Simulation summary

r²SCAN+rVV10 with HSE06 band edges predicts that a v_Rb center in rock-salt RbH (Fm-3m) (in equilibrium with the phases into which the crystal would decompose) (remark: further charges may be stable) has an E_form (EF at midgap) of 1.96 eV. r2SCAN gives a Ca2CuGe2(010) slab (C2/m) (terminated by Ca2CuGe2 over Ca2CuGe2) a work function of 3.43 eV. r²SCAN+rVV10 with HSE06 band edges gives a v_Ca center in ordered Sr0.5Ca0.5Se (P4/nmm) a no. of unpaired e⁻ (charge +2) of 0.00, a no. of unpaired e⁻ (charge -1) of 1 and a no. of unpaired e⁻ (charge -2) of 0.00. DD-RSH-CAM gives a Tb_Zn center in RbZnBe3F9 (P-6c2) (remark: 4f levels left out) a (+1/-1) transition level above the valence band of 11.93 eV and a (+1/-1) transition level below the conduction band of 2.15 eV. r²SCAN with HSE06 band edges predicts that an Al_Si center in BaSr2MgSi2O8 (P-3m1) has a (+1/0) donor level above the valence band of 0.08 eV, a (+1/0) donor level below the conduction band of 6.58 eV, a (0/-1) acceptor level above the valence band of 1.17 eV and a (0/-1) acceptor level below the conduction band of 5.49 eV. r²SCAN+U gives the (10-12) surface of CoTiWO6 (P-31c) (ending in 2 O over 2 O and TiW) a surface energy of 0.67 J m⁻². r²SCAN with HSE06 band edges gives a F_O center in SrBiO2Br (Cmcm) (remark: further charges may be stable) a ZPL for capture of a valence-band hole (initial charge state 0) of 3.03 eV, a relaxation energy E_rel (hole capture, initial charge 0) of 1.24 eV, an average phonon energy for hole capture in charge state 0 of 40 meV, a lower bound on the Huang–Rhys factor S for hole capture in charge state 0 of 30.9, a classical activation energy for non-radiative capture of a hole by the defect with charge 0 of 0.65 eV and a PL peak position for radiative hole capture by the 0 charge state of 1.79 eV. r2SCAN predicts that the (111) surface of Rh2Al9 (P21/c) (ending in Al over Al and 2 Al) has a work function of 4.22 eV.